{"compound": "PtP2S6", "space_group": "C2", "method": "r²SCAN+rVV10", "largest phonon frequency in the Brillouin zone [cm-1]": 601, "highest zone-center longitudinal optical phonon frequency [cm-1]": 601, "average phonon frequency [cm-1]": 283, "Debye temperature Θ_D based on the mean phonon frequency ⟨ω⟩ [K]": 542, "widest gap in the phonon density of states [cm-1]": 99, "phonon zero-point energy E_ZP [meV atom⁻¹]": 52.5}
{"compound": "Mg₂TaN₃", "space_group": "C2/c, no. 15", "method": "DFT (r2SCAN)", "largest phonon frequency in the Brillouin zone [cm-1]": 854, "highest zone-center longitudinal optical phonon frequency [cm-1]": 854, "average phonon frequency [cm-1]": 409, "Debye temperature Θ_D based on the mean phonon frequency ⟨ω⟩ [K]": 786, "widest gap in the phonon density of states [cm-1]": 24, "phonon zero-point energy E_ZP [meV atom⁻¹]": 76.2}
{"compound": "cubic caesium silver antimony chloride", "method": "r²SCAN+rVV10", "largest phonon frequency in the Brillouin zone [cm-1]": 279, "average phonon frequency [cm-1]": 103, "Debye temperature Θ_D based on the mean phonon frequency ⟨ω⟩ [K]": 197, "widest gap in the phonon density of states [cm-1]": 19, "phonon zero-point energy E_ZP [meV atom⁻¹]": 19.1, "constant-volume specific heat (Cv, 298 K) [J g⁻¹ K⁻¹]": 0.342}
{"compound": "CsGdMo₂O₈", "space_group": "P2/c, no. 13", "method": "DFT (r2SCAN)", "largest phonon frequency in the Brillouin zone [cm-1]": 969, "average phonon frequency [cm-1]": 352, "Debye temperature Θ_D based on the mean phonon frequency ⟨ω⟩ [K]": 674, "widest gap in the phonon density of states [cm-1]": 251, "phonon zero-point energy E_ZP [meV atom⁻¹]": 65.4, "constant-volume specific heat (Cv, 298 K) [J g⁻¹ K⁻¹]": 0.375}
{"compound": "Zn₂NBr", "space_group": "Pna2₁, no. 33", "method": "DFT (r2SCAN)", "largest phonon frequency in the Brillouin zone [cm-1]": 756, "highest zone-center longitudinal optical phonon frequency [cm-1]": 756, "average phonon frequency [cm-1]": 249, "Debye temperature Θ_D based on the mean phonon frequency ⟨ω⟩ [K]": 479, "widest gap in the phonon density of states [cm-1]": 218, "phonon zero-point energy E_ZP [meV atom⁻¹]": 46.4}
{"compound": "BiMg₂FeO₆", "space_group": "R3, no. 146", "method": "r²SCAN+U", "largest phonon frequency in the Brillouin zone [cm-1]": 657, "highest zone-center longitudinal optical phonon frequency [cm-1]": 635, "average phonon frequency [cm-1]": 362, "Debye temperature Θ_D based on the mean phonon frequency ⟨ω⟩ [K]": 694, "widest gap in the phonon density of states [cm-1]": 31, "phonon zero-point energy E_ZP [meV atom⁻¹]": 67.3}
{"compound": "Ca2V2O7", "space_group": "P-1", "method": "DFT (r2SCAN)", "largest phonon frequency in the Brillouin zone [cm-1]": 991, "highest zone-center longitudinal optical phonon frequency [cm-1]": 990, "average phonon frequency [cm-1]": 385, "Debye temperature Θ_D based on the mean phonon frequency ⟨ω⟩ [K]": 739, "widest gap in the phonon density of states [cm-1]": 71, "phonon zero-point energy E_ZP [meV atom⁻¹]": 71.7}
{"compound": "CdAlSbTe", "space_group": "R3m", "method": "r²SCAN+rVV10", "largest phonon frequency in the Brillouin zone [cm-1]": 322, "highest zone-center longitudinal optical phonon frequency [cm-1]": 321, "average phonon frequency [cm-1]": 149, "Debye temperature Θ_D based on the mean phonon frequency ⟨ω⟩ [K]": 286, "widest gap in the phonon density of states [cm-1]": 100, "phonon zero-point energy E_ZP [meV atom⁻¹]": 27.7}
{"compound": "MnGaF₅", "space_group": "C2/c, no. 15", "method": "r²SCAN+U", "largest phonon frequency in the Brillouin zone [cm-1]": 679, "highest zone-center longitudinal optical phonon frequency [cm-1]": 679, "average phonon frequency [cm-1]": 274, "Debye temperature Θ_D based on the mean phonon frequency ⟨ω⟩ [K]": 526, "widest gap in the phonon density of states [cm-1]": 0, "phonon zero-point energy E_ZP [meV atom⁻¹]": 51.0}
{"compound": "K2PtS2", "space_group": "Immm", "method": "DFT (r2SCAN)", "largest phonon frequency in the Brillouin zone [cm-1]": 355, "average phonon frequency [cm-1]": 169, "Debye temperature Θ_D based on the mean phonon frequency ⟨ω⟩ [K]": 323, "widest gap in the phonon density of states [cm-1]": 52, "phonon zero-point energy E_ZP [meV atom⁻¹]": 31.4, "constant-volume specific heat (Cv, 298 K) [J g⁻¹ K⁻¹]": 0.345}
{"compound": "CaY₂RhO₆", "space_group": "P2₁/c, no. 14", "method": "DFT (r2SCAN)", "remark": "has imaginary modes; may be too low, without LO-TO splitting", "largest phonon frequency in the Brillouin zone [cm-1]": 662}
{"compound": "NaCa2Al2(PO4)2(OH)F4·2H2O", "space_group": "P21/m", "method": "DFT (r2SCAN)", "largest phonon frequency in the Brillouin zone [cm-1]": 3490, "highest zone-center longitudinal optical phonon frequency [cm-1]": 3490, "average phonon frequency [cm-1]": 673, "Debye temperature Θ_D based on the mean phonon frequency ⟨ω⟩ [K]": 1290, "widest gap in the phonon density of states [cm-1]": 1187, "phonon zero-point energy E_ZP [meV atom⁻¹]": 125.1}
{"compound": "CsNiPdF₅", "space_group": "Imma, no. 74", "method": "r²SCAN+U", "largest phonon frequency in the Brillouin zone [cm-1]": 593, "highest zone-center longitudinal optical phonon frequency [cm-1]": 575, "average phonon frequency [cm-1]": 244, "Debye temperature Θ_D based on the mean phonon frequency ⟨ω⟩ [K]": 469, "widest gap in the phonon density of states [cm-1]": 29, "phonon zero-point energy E_ZP [meV atom⁻¹]": 45.5}
{"compound": "α-bismuth orthoarsenate", "method": "DFT (r2SCAN)", "largest phonon frequency in the Brillouin zone [cm-1]": 898, "highest zone-center longitudinal optical phonon frequency [cm-1]": 898, "average phonon frequency [cm-1]": 358, "Debye temperature Θ_D based on the mean phonon frequency ⟨ω⟩ [K]": 687, "widest gap in the phonon density of states [cm-1]": 225, "phonon zero-point energy E_ZP [meV atom⁻¹]": 66.6}
{"compound": "SrNi₂O₄", "space_group": "P2₁/m, no. 11", "method": "r²SCAN+U", "largest phonon frequency in the Brillouin zone [cm-1]": 667, "highest zone-center longitudinal optical phonon frequency [cm-1]": 667, "average phonon frequency [cm-1]": 357, "Debye temperature Θ_D based on the mean phonon frequency ⟨ω⟩ [K]": 685, "widest gap in the phonon density of states [cm-1]": 0, "phonon zero-point energy E_ZP [meV atom⁻¹]": 66.4}
{"compound": "gallium monoselenide", "space_group": "C2/m, no. 12", "method": "r²SCAN+rVV10", "largest phonon frequency in the Brillouin zone [cm-1]": 313, "average phonon frequency [cm-1]": 162, "Debye temperature Θ_D based on the mean phonon frequency ⟨ω⟩ [K]": 311, "widest gap in the phonon density of states [cm-1]": 20, "phonon zero-point energy E_ZP [meV atom⁻¹]": 30.2, "constant-volume specific heat (Cv, 298 K) [J g⁻¹ K⁻¹]": 0.316, "experiment": "GaSe (hexagonal, P63/mmc): Debye temperature = 190 K (0 K)"}
{"compound": "HgNO2", "space_group": "P21/c", "method": "r²SCAN+rVV10", "largest phonon frequency in the Brillouin zone [cm-1]": 1425, "highest zone-center longitudinal optical phonon frequency [cm-1]": 1416, "average phonon frequency [cm-1]": 399, "Debye temperature Θ_D based on the mean phonon frequency ⟨ω⟩ [K]": 764, "widest gap in the phonon density of states [cm-1]": 495, "phonon zero-point energy E_ZP [meV atom⁻¹]": 74.1}
{"compound": "Ca₂Co(BO₃)₂", "space_group": "C2/m, no. 12", "method": "r²SCAN+U", "largest phonon frequency in the Brillouin zone [cm-1]": 1419, "highest zone-center longitudinal optical phonon frequency [cm-1]": 1419, "average phonon frequency [cm-1]": 477, "Debye temperature Θ_D based on the mean phonon frequency ⟨ω⟩ [K]": 915, "widest gap in the phonon density of states [cm-1]": 216, "phonon zero-point energy E_ZP [meV atom⁻¹]": 88.7}
{"compound": "MgPt(BO₃)₂", "space_group": "R3̄, no. 148", "method": "DFT (r2SCAN)", "largest phonon frequency in the Brillouin zone [cm-1]": 1382, "highest zone-center longitudinal optical phonon frequency [cm-1]": 1382, "average phonon frequency [cm-1]": 568, "Debye temperature Θ_D based on the mean phonon frequency ⟨ω⟩ [K]": 1089, "widest gap in the phonon density of states [cm-1]": 276, "phonon zero-point energy E_ZP [meV atom⁻¹]": 105.6}
{"compound": "Al₂Te₅", "space_group": "I4/m, no. 87", "method": "r²SCAN+rVV10", "largest phonon frequency in the Brillouin zone [cm-1]": 373, "average phonon frequency [cm-1]": 147, "Debye temperature Θ_D based on the mean phonon frequency ⟨ω⟩ [K]": 283, "widest gap in the phonon density of states [cm-1]": 108, "phonon zero-point energy E_ZP [meV atom⁻¹]": 27.4, "constant-volume specific heat (Cv, 298 K) [J g⁻¹ K⁻¹]": 0.238}
{"compound": "LaCuO₂", "space_group": "P6₃/mmc, no. 194", "method": "DFT (r2SCAN)", "largest phonon frequency in the Brillouin zone [cm-1]": 709, "average phonon frequency [cm-1]": 269, "Debye temperature Θ_D based on the mean phonon frequency ⟨ω⟩ [K]": 515, "widest gap in the phonon density of states [cm-1]": 155, "phonon zero-point energy E_ZP [meV atom⁻¹]": 49.9, "constant-volume specific heat (Cv, 298 K) [J g⁻¹ K⁻¹]": 0.358}
{"compound": "AgScP₂O₇", "space_group": "C2, no. 5", "method": "DFT (r2SCAN)", "largest phonon frequency in the Brillouin zone [cm-1]": 1232, "highest zone-center longitudinal optical phonon frequency [cm-1]": 1228, "average phonon frequency [cm-1]": 474, "Debye temperature Θ_D based on the mean phonon frequency ⟨ω⟩ [K]": 909, "widest gap in the phonon density of states [cm-1]": 164, "phonon zero-point energy E_ZP [meV atom⁻¹]": 88.1}
{"compound": "SrB₄S₇", "space_group": "Pmn2₁, no. 31", "method": "DFT (r2SCAN)", "largest phonon frequency in the Brillouin zone [cm-1]": 786, "average phonon frequency [cm-1]": 384, "Debye temperature Θ_D based on the mean phonon frequency ⟨ω⟩ [K]": 736, "widest gap in the phonon density of states [cm-1]": 77, "phonon zero-point energy E_ZP [meV atom⁻¹]": 71.4, "constant-volume specific heat (Cv, 298 K) [J g⁻¹ K⁻¹]": 0.621}
{"compound": "CsCuO2", "space_group": "Cmcm", "method": "DFT (r2SCAN)", "largest phonon frequency in the Brillouin zone [cm-1]": 710, "highest zone-center longitudinal optical phonon frequency [cm-1]": 710, "average phonon frequency [cm-1]": 294, "Debye temperature Θ_D based on the mean phonon frequency ⟨ω⟩ [K]": 565, "widest gap in the phonon density of states [cm-1]": 100, "phonon zero-point energy E_ZP [meV atom⁻¹]": 54.8}
{"compound": "Cu(IO₃)₂·2H₂O", "space_group": "P2₁/c, no. 14", "method": "r²SCAN+rVV10", "largest phonon frequency in the Brillouin zone [cm-1]": 3249, "highest zone-center longitudinal optical phonon frequency [cm-1]": 3249, "average phonon frequency [cm-1]": 703, "Debye temperature Θ_D based on the mean phonon frequency ⟨ω⟩ [K]": 1349, "widest gap in the phonon density of states [cm-1]": 1380, "phonon zero-point energy E_ZP [meV atom⁻¹]": 130.7}
{"compound": "Ca₂VO₄Cl", "space_group": "Pbcm, no. 57", "method": "DFT (r2SCAN)", "largest phonon frequency in the Brillouin zone [cm-1]": 944, "highest zone-center longitudinal optical phonon frequency [cm-1]": 938, "average phonon frequency [cm-1]": 335, "Debye temperature Θ_D based on the mean phonon frequency ⟨ω⟩ [K]": 642, "widest gap in the phonon density of states [cm-1]": 341, "phonon zero-point energy E_ZP [meV atom⁻¹]": 62.2}
{"compound": "copper indium disulfide", "space_group": "Pna2₁, no. 33", "method": "DFT (r2SCAN)", "largest phonon frequency in the Brillouin zone [cm-1]": 338, "highest zone-center longitudinal optical phonon frequency [cm-1]": 338, "average phonon frequency [cm-1]": 189, "Debye temperature Θ_D based on the mean phonon frequency ⟨ω⟩ [K]": 364, "widest gap in the phonon density of states [cm-1]": 87, "phonon zero-point energy E_ZP [meV atom⁻¹]": 35.2, "experiment": "CuInS2 (I-42d): Debye temperature = 273 K (T -> 0 K)"}
{"compound": "TmBi2O4Cl", "space_group": "P4/mmm", "method": "DFT (r2SCAN)", "largest phonon frequency in the Brillouin zone [cm-1]": 604, "average phonon frequency [cm-1]": 262, "Debye temperature Θ_D based on the mean phonon frequency ⟨ω⟩ [K]": 503, "widest gap in the phonon density of states [cm-1]": 0, "phonon zero-point energy E_ZP [meV atom⁻¹]": 48.8, "constant-volume specific heat (Cv, 298 K) [J g⁻¹ K⁻¹]": 0.247}
{"compound": "TlGdSe₂", "space_group": "R3̄m, no. 166", "method": "r²SCAN+rVV10", "largest phonon frequency in the Brillouin zone [cm-1]": 195, "highest zone-center longitudinal optical phonon frequency [cm-1]": 188, "average phonon frequency [cm-1]": 100, "Debye temperature Θ_D based on the mean phonon frequency ⟨ω⟩ [K]": 192, "widest gap in the phonon density of states [cm-1]": 0, "phonon zero-point energy E_ZP [meV atom⁻¹]": 18.6}
{"compound": "L12 Ag₃In", "method": "DFT (r2SCAN)", "largest phonon frequency in the Brillouin zone [cm-1]": 157, "average phonon frequency [cm-1]": 95, "Debye temperature Θ_D based on the mean phonon frequency ⟨ω⟩ [K]": 182, "widest gap in the phonon density of states [cm-1]": 0, "phonon zero-point energy E_ZP [meV atom⁻¹]": 17.6, "constant-volume specific heat (Cv, 298 K) [J g⁻¹ K⁻¹]": 0.223}
{"compound": "Mg₂ZnBN₃", "space_group": "P6₃/mmc, no. 194", "method": "DFT (r2SCAN)", "largest phonon frequency in the Brillouin zone [cm-1]": 1868, "average phonon frequency [cm-1]": 465, "Debye temperature Θ_D based on the mean phonon frequency ⟨ω⟩ [K]": 891, "widest gap in the phonon density of states [cm-1]": 634, "phonon zero-point energy E_ZP [meV atom⁻¹]": 86.4, "constant-volume specific heat (Cv, 298 K) [J g⁻¹ K⁻¹]": 0.728}
{"compound": "Sn₂WO₅", "space_group": "P2₁/c, no. 14", "method": "r²SCAN+rVV10", "largest phonon frequency in the Brillouin zone [cm-1]": 945, "highest zone-center longitudinal optical phonon frequency [cm-1]": 945, "average phonon frequency [cm-1]": 326, "Debye temperature Θ_D based on the mean phonon frequency ⟨ω⟩ [K]": 625, "widest gap in the phonon density of states [cm-1]": 92, "phonon zero-point energy E_ZP [meV atom⁻¹]": 60.6}